* MnFeNiO₄ (Imma, No. 74), under uniaxial strain of -0.8% in the [100] direction: MACE-MPA-0 (machine-learned potential) energy relative to the unstrained cell 0.368 meV/atom, uniaxial stress, positive in tension -1.337 GPa
* La₂RuMnO₆ (Fm3̄m, No. 225): PET-OMat-S (machine-learned potential) lowest optical phonon at the zone centre (negative if imaginary) -238.8 cm⁻¹
* H₂SO₃ (P1, No. 1), constrained to the H₂SeO₃ lattice: r²SCAN+D3(BJ) (remark: doubtful) hole mass (harmonic mean over directions) 3.911 m_e
* alpha-boron suboxide, under uniaxial strain of -4.5% in the [0001] direction, other dimensions fixed: GGA-PBEsol energy relative to the unstrained cell 23.06 meV/atom, uniaxial stress, positive in tension -22.85 GPa
* RhCu₂Al₂ (R3m, No. 160): SevenNet-l3i5 (machine-learned potential) (remark: without LO-TO splitting) highest zone-center phonon frequency 375 cm-1
* hexagonal rubidium antimonide, under uniaxial strain of -1.5% in the [11̄00] direction: GGA-PBEsol (remark: without LO-TO splitting) highest zone-center phonon frequency 96 cm-1
* Ti₃Cr₂N₅ (C2/m, No. 12), (010)-plane biaxial strain: +0.8%: MACE-MPA-0 (machine-learned potential) volume 9.1 Å³/atom
* TiHf₃C₃N (R3m, No. 160): GGA-PBE calculated band gap 0.00 eV